Mn2Ba3S7 (I4/mmm, tetragonal) by r2SCAN => vibrational free energy (50 K) 27 meV/atom, vibrational free energy (100 K) 22 meV/atom, vibrational free energy (200 K) 0.0 meV/atom, vibrational free energy (298 K) -33 meV/atom, vibrational free energy (600 K) -178 meV/atom, vibrational free energy (1000 K) -430 meV/atom